First-principles data

When Li$_8$BaSrB$_4$O$_{12}$ (Cmmm, #65) is calculated with PBE+D3(BJ), the CBM effective mass is 0.62 m₀.
We ran GLLB-SC on HfSn3O8 (Pmmm) and found that its CBM effective mass is 0.31 m₀.
When AlGa$_3$O$_6$ (R3, #146) ((0001) biaxial strain, ε$_∥$ = +3%, ε$_⊥$ = 0) is calculated with r2SCAN+D3(BJ), the CBM effective mass is 0.25 m₀.
When HfSn2SiO8 (Pm) is calculated with DFT-r2SCAN, the CBM effective mass is 0.35 m₀.
When La$_4$HfZr$_2$O$_{12}$ (R$\bar{3}$, #148) (uniaxial [11$\bar{2}$0] strain of +2%) is calculated with DFT-PBEsol, the CBM effective mass is 1.33 m₀.
We ran DFT (LDA) on Sr$_3$ZrHfTiO$_9$ (Amm2, #38) (+1.5% (100) biaxial strain) (remark: doubtful: the result may have an error that comes from the set-up or the analysis) and found that its CBM effective mass is 0.65 m₀.
We ran DFT (LDA) on SnSSe (Cc, #9) (uniaxial [010] strain of +1.6%) and found that its CBM effective mass is 0.26 m₀.
We ran DFT-PBEsol on HfOS (P213) (+0.75% biaxial strain in the (001) plane) and found that its CBM effective mass is 0.88 m₀.
We ran r2SCAN+rVV10 on Sr2BiNbO6 (Amm2) and found that its CBM effective mass is 0.83 m₀.
When Cu$_2$GaAlO$_4$ (C2/m, #12) is calculated with DFT-PBEsol, the CBM effective mass is 0.53 m₀.
We ran DFT-PBE on Bi$_2$O$_3$ (R$\bar{3}$c, #167) and found that its CBM effective mass is 0.77 m₀.
We ran DFT-PBEsol on 4H-SiC (P6$_3$mc, #186) and found that its CBM effective mass is 0.35 m₀. Measurements on it find an electron mass of 0.36 m_e (4H, conductivity).